Crystal & Space group & Case & Theory & Remark & Result \\
\hline
amorphous In-Ga oxide (In:Ga = 1:2) & - & In atom (bonded to 6 O at 2.12 to 2.19 Å), defect-free, quenched sample 6 & DFT-r2SCAN & such values missed their lab check, which had only other elements; a learned potential made the glass & ¹¹⁵In quadrupole coupling C_Q (eQV_zz/h) 104 MHz; asymmetry parameter η of the electric field gradient tensor 0.40 \\
a-In–Ga–Zn–O with cation ratio In:Ga:Zn = 10:1:1 & - & O atom (bonded to 4 In; 3.81 Å from the defect) at two interstitial H from a split H2 (charge 0; as one H on metal and a hydroxyl; the metals nearest to either H are In at 1.9 Å, In at 2.0 Å, In at 2.5 Å, In at 2.6 Å and In at 2.7 Å) & LAK on r2SCAN geometries & such values missed their lab check; a learned potential made the glass & ¹⁷O QCC (C_Q) 3.12 MHz \\
Mn_B in free-standing monolayer h-BN & - & - & r2SCAN+rVV10+SOC & such values missed their lab check & (1+/0) donor level above the valence band 0.58 eV; position of the +1/0 defect transition level relative to E$_{vac}$ -5.46 eV; acceptor ionization energy (0/1-) 3.18 eV; position of the 0/-1 defect transition level relative to E$_{vac}$ -2.86 eV \\
WO$_3$ & P2$_1$/c, #14 & tungsten-site scandium & DD-RSH-CAM & less sure for a partly filled d or f shell & (3+/2+) triple donor level above the valence band 1.02 eV; (3+/2+) triple donor level below the conduction band 2.84 eV \\
the aqueous equilibrium [Hf(OH)6]²⁻ + C6H6O3 ⇌ [Hf(C6H5O3)(OH)5]²⁻ + H2O & - & ligand, in any protonation state: maltolate & PBE0-D3(BJ)/SMD//B3LYP-D4 with no outer waters & not checked against measurements, and ωB97M-V/SMD's mean absolute error on binding constants is 9.3 log units & log K$_{eq}$ at 25 °C 4.3 \\
the gas-phase protolysis Cu(hfac)(cod) + CH3OH → Cu(CH3O)(cod) + Hhfac & - & Hhfac: hexafluoroacetylacetone (enol), cod: 1,5-cyclooctadiene, hfac: hexafluoroacetylacetonate & collision-limit rate theory on PW6B95-D3(BJ)//ωB97X-D3(BJ) & the same calculation in ωB97M-V missed its lab check on rates; no saddle was found, and the real rate may be far lower & upper bound on log10(k$_∞$/cm³ molecule⁻¹ s⁻¹) at 100 °C -28.7; upper bound on log10(k$_∞$/cm³ molecule⁻¹ s⁻¹) at 200 °C -24.3; upper bound on log10(k$_∞$/cm³ molecule⁻¹ s⁻¹) at 300 °C -21.4; upper bound on log10(k$_∞$/cm³ molecule⁻¹ s⁻¹) at 400 °C -19.3 \\
a-In–Ga–Zn–O with cation ratio In:Ga:Zn = 1:4:1 & - & O atom (bonded to 2 Ga and 1 Zn; 3.83 Å from the defect) at interstitial H (charge +1; as a hydroxyl; nearest metals Ga at 2.3 Å, Zn at 2.4 Å, Zn at 2.4 Å, Ga at 2.7 Å and Ga at 3.0 Å) & DFT-r2SCAN & such values missed their lab check; a learned potential made the glass & ¹⁷O QCC (C_Q) 4.25 MHz; asymmetry parameter η of the electric field gradient tensor 0.16 \\
bare Al(111) surface & - & surface Al atom (bonded to 6 Al, and to O of the adsorbate; 0.4 Å above the adsorbate-free surface's top heavy atom) beside intact adsorbed AlMe2(OiPr), coverage 0.91 per nm² & r2SCAN ΔSCF on r2SCAN+rVV10 geometries & its lab check passed, but had no case like this & Al 2p3/2 core-level binding energy relative to E$_F$ (calibrated against one experimental peak) 73.16 eV; E$_B$(Al 2p3/2) − E$_B$(substrate Al 2p3/2) 0.51 eV; initial-state contribution to the Al 2p3/2 core-level shift relative to the substrate peak 0.40 eV; final-state contribution to the Al 2p3/2 core-level shift relative to the substrate peak 0.11 eV \\